| formula | space group | case | method | remark | result |
|---|---|---|---|---|---|
| WCoSi | Amm2 | - | GGA-PBE | - | mean atomic volume 12.4 Å3/atom |
| VBr2 | P-3m1 | - | r2SCANh | not the ground state | maximum site-projected spin moment 2.686 μB |
| AuMgPt₄ | P-6 | - | GGA-PBEsol | - | electronic DOS in a window of about ±0.2 eV centered on the Fermi energy 0.681 states/eV per atom |
| ordered Ge₀.₅Si₂.₅N₄ | I-4 | +3% isotropic strain within the (001) plane | GGA-PBE | - | unit cell dimension a 6.732 Å; length of lattice vector c 6.384 Å; crystallographic density Dx 3.732 g/cm^3; ⟨dNN⟩ 1.775 Å; minimum distance from N to its nearest neighbors 1.758 Å; longest center-to-vertex distance in the N coordination polyhedron 1.864 Å |
| Mg2CdZn3O6 | Pmmm | -0.8% biaxial strain in the (001) plane | GGA-PBEsol | - | computed smallest valence-to-conduction band gap at the same k-point 1.287 eV |
| ZrNbSi₄ | P2/c | - | SevenNet-0 (machine-learned potential) | - | mean atomic volume 15.7 Å3/atom |
| GeSi₂O₆ | C2 | +0.5% isotropic strain within the (100) plane | LDA | - | CBM effective mass 0.55 m₀ |
| Sr2HfSnO6 | C2/m | - | TPSS | doubtful: it includes the strain energy of another functional's geometry | ΔEf -2.92 eV atom⁻¹ |